First-principles data

Crystal & Symmetry & System & Functional & Remark & Result & experiment \\
\hline
chalcopyrite AgGaS2 & I-42d & Na substituting for Ga, 1 in 10 & r2SCAN meta-GGA & - & substitution energy 2.0 eV & - \\
monoclinic Pb$_3$SSe$_2$(010) slab & P2$_1$/m & 6.4 Å thick layer & TPSS & doubtful: it includes the strain energy of another functional's geometry & surface energy per unit area 0.4 J/m² & - \\
tetragonal bismuth oxyselenide & I4/mmm & Zn replacing Bi (Zn$_{\mathrm{Bi}}$), 1 out of 10 & r2SCAN meta-GGA & doubtful & total spin moment per cell 1 μB & - \\
orthorhombic Cd$_3$Zn$_2$SeTe$_4$ & Imm2 & - & r2SCAN meta-GGA & - & enthalpy of formation -0.6 eV/atom & - \\
triclinic MgHgZn$_2$Te$_2$Se$_2$ & P1 & - & vdW-DF2 & doubtful: it includes the strain energy of another functional's geometry & E$_{mix}$ (ref. MgHgZn$_2$Te$_4$ and MgHgZn$_2$Se$_4$, both I-4) 8.546 meV/atom & - \\
AgAuAl2O4 & P-6m2 & (11-20) surface, 4.3 Å film & r2SCAN meta-GGA & - & ionization potential 4.6 eV & - \\
Ga2SbS4 & I4/m & (100) surface, 10.8 Å film & r2SCAN meta-GGA & - & average nearest-neighbor distance ⟨d$_{NN}$⟩ 2.327 Å; separation of the film's two opposite outermost atomic planes 9.703 Å; minimum interatomic distance 2.242 Å & - \\
monoclinic CaMg$_2$Zn$_9$ & C2/m & - & DFT (PBEsol) & doubtful: it relaxed to a cell whose proportions differ from the given one's by over 8% & B$_0$ 74 GPa & - \\
rhombohedral magnesium cyanamide(11-20) slab & R-3m & 4.9 Å thick layer & DFT (PBEsol) & - & electron affinity χ 1.9 eV & - \\
geikielite (MgTiO3) & R-3 & - & HSE06 hybrid DFT & - & calculated largest E$_g$ near the Fermi energy 5.296 eV; calculated gap between the highest occupied and lowest unoccupied levels 5.296 eV & band gap 3.7 eV (298 K) \\
rhombohedral Ta$_3$WC$_3$ & R3m & neutral Ta-site vacancy (V$_{\mathrm{Ta}}$) (site 2 of 3), periodic cell with 28 atoms & HSE06 hybrid DFT & - & DOS within ~0.4 eV of E$_F$ 0.277 states/eV per atom & - \\
beta1-Cu$_3$Al & Fm-3m & Ag replacing Al (Ag$_{\mathrm{Al}}$), 1 out of 8 & DFT (PBEsol) & - & DOS within ~0.4 eV of E$_F$ 0.271 states/eV per atom & - \\
tetragonal CoPtNiAl$_3$ & P4/mmm & Au replacing Pt (Au$_{\mathrm{Pt}}$), 1 out of 8 & r2SCAN meta-GGA & doubtful: the cells may differ in a second way, such as a distortion that only some of them made, so their differences needn't come from the stated change & DOS within ~0.4 eV of E$_F$ 0.390 states/eV per atom & - \\
tetragonal MnFeAl$_2$(100) slab & I-4m2 & 3.6 Å thick layer & DFT-LDA & doubtful: it includes the strain energy of another functional's geometry & surface energy per unit area 2.1 J/m² & - \\
tetragonal Rb$_5$Cl$_4$I & I4/mmm & - & PET-OMat-S (machine-learned potential) & - & B$_0$ 12 GPa & - \\
AuIn$_8$Bi$_2$ & - & (100) thin film, slab thickness of about 8 Å, surface indexed in the ordered cell & HSE06 hybrid DFT & - & work function φ 3.7 eV & - \\
orthorhombic YPt$_2$Si & Pnma & Ge replacing Si (Ge$_{\mathrm{Si}}$), 1 out of 8 & r2SCAN meta-GGA & - & DOS within ~0.4 eV of E$_F$ 0.349 states/eV per atom & - \\
SrCa2P2 & P-3m1 & - & r2SCAN meta-GGA & - & C44 35.71 GPa; ν (Hill average) 0.259; polycrystalline longitudinal sound velocity 5.399 km/s; v$_t$ (polycrystal) 3.079 km/s; Debye temperature from elastic constants 332.6 K & - \\
tetragonal Y$_2$ZnAl & P4/mmm & neutral interstitial H atom (H$_{\mathrm{i}}$), periodic cell with 32 atoms & DFT (PBEsol) & - & DOS within ~0.4 eV of E$_F$ 0.602 states/eV per atom & - \\
monoclinic In$_8$As$_3$Sb$_5$ & Cm & S replacing As (S$_{\mathrm{As}}$) (site 2 of 3), 1 out of 9 & DFT-LDA & doubtful: it includes the strain energy of another functional's geometry & substitution energy -0.4 eV & - \\
monoclinic LaN$_2$(010) slab & C2/c & 4.1 Å thick layer & DFT (PBEsol) & - & surface energy per unit area 1.2 J/m² & - \\
rhombohedral La$_2$Pt$_6$PdB & R-3m & Ga replacing Pt (Ga$_{\mathrm{Pt}}$), 1 out of 24 & DFT (PBEsol) & - & DOS within ~0.4 eV of E$_F$ 0.458 states/eV per atom & - \\
monoclinic Sr$_2$UCu$_2$S$_5$(010) slab & C2/m & 5.9 Å thick layer & HSE06 hybrid DFT & - & highest spin moment of any atom 2.302 μB & - \\
cubic HfPtCuIn(110) slab & F-43m & 6.8 Å thick layer & r2SCAN meta-GGA & - & work function φ 4.4 eV & - \\